According to r²SCAN, GaLaSiO in P4/nmm has a ρ of 5.42 g/cm3, a cohesive energy of 5.29 eV/atom and a density of states at the Fermi level of 0.124 per eV per atom.